film of InAs(111)A [F4̄3m] on CdSe(0001)B [P6₃mc] by r²SCAN+rVV10 with HSE06 band edges -> VBO (InAs relative to CdSe) 1.14 eV, CBO (InAs relative to CdSe) -0.03 eV
film of HoAuSn(110) [F4̄3m] on Ba₃V₂O₈(011̄2) [R3̄m] by r²SCAN+rVV10 with HSE06 band edges (remark: 4f levels left out) -> VBO (HoAuSn relative to Ba₃V₂O₈) 4.56 eV, CBO (HoAuSn relative to Ba₃V₂O₈) -0.75 eV
film of BaAu₂O₄(112) [I4₁/a] on ScVO₄(101) [I4₁/amd] by r²SCAN+rVV10 with HSE06 band edges -> VBO (BaAu₂O₄ relative to ScVO₄) 0.99 eV, CBO (BaAu₂O₄ relative to ScVO₄) -0.14 eV
P-3m1 SnSe2(0001) on F-43m GaN(111)A by r²SCAN+rVV10 with HSE06 band edges -> VBO (SnSe₂ relative to GaN) 1.78 eV, CBO (SnSe₂ relative to GaN) 0.04 eV
I-42d CuAlSe2(110) on Fm-3m CaS(100) by r²SCAN+rVV10 with HSE06 band edges -> VBO (CuAlSe₂ relative to CaS) 1.06 eV, CBO (CuAlSe₂ relative to CaS) -0.02 eV
film of CuGaSe₂(110) [I4̄2d] on CuInS₂(110) [I4̄2d] by r²SCAN+rVV10 -> VBO (CuGaSe₂ relative to CuInS₂) 0.16 eV
film of ZnSiAs₂(100) [I4̄2d] on ZnGeAs₂(100) [I4̄2d], fit 3 by r²SCAN+rVV10 (remark: not checked against measurements) -> VBO (ZnSiAs₂ relative to ZnGeAs₂) -0.24 eV, CBO (ZnSiAs₂ relative to ZnGeAs₂) 0.49 eV
film of CdGeAs₂(100) [I4̄2d] on MgGeAs₂(100) [I4̄2d], fit 2 by r²SCAN+rVV10 with dielectric-dependent hybrid r²SCAN band edges (remark: not checked against measurements) -> VBO (CdGeAs₂ relative to MgGeAs₂) 0.44 eV, CBO (CdGeAs₂ relative to MgGeAs₂) -0.79 eV